fluorine-terminated (0001) surface of α-quartz SiO2 (9.7 F atoms per nm²), etch step (*O)2SiF2 + H(g) → (*O)SiHF2 + *O• (H• breaking the Si-O back bond, from the Si side), 1.44 nm² cell
functional: HSE06-D3(BJ)//r2SCAN+rVV10 with a CCSD(T) cluster correction
remark: this method missed its lab check on barriers; a lower path may exist; semilocal DFT tends to lower or remove radicals' barriers
ΔE‡ relative to the adsorbed reactants: 2.79 eV
saddle-point energy relative to the separated-reactant asymptote: 2.78 eV
reverse barrier: 0.72 eV
largest energy rise from any state to a later one on the reaction profile (overall barrier): 2.79 eV